First-principles data

crystal  symmetry  case  functional  remark  result
Bi6TeO12  #148  carbon incorporated on the oxygen sublattice, 18f site at (0.04, 0.17, 0.88), most favorable growth conditions for the defect  r2SCAN+rVV10 with HSE06 band edges  further charges may be stable  defect formation energy E^f for a mid-gap Fermi level 6.24 eV
YxCa1−xB6 (x = 0.25)  #221  random-alloy phase  r2SCAN  -  alloy formation energy relative to the end members -7.4 meV/atom; regular-solution interaction parameter -0.275 eV per shared site; crystallographic density D_x 2.78 g/cc; excess volume over the linear Vegard interpolation between end members -0.3 %